First-principles data

At the PBE0-1/3 level, ordered Rb0.5Na0.5Mg0.25Zn0.75As (Fmm2) (remark: doubtful: it includes the strain energy of another functional's geometry) shows a mixing enthalpy with respect to P4mm RbNaMg2As2 and P4mm RbNaZn2As2 of -2.569 meV atom⁻¹.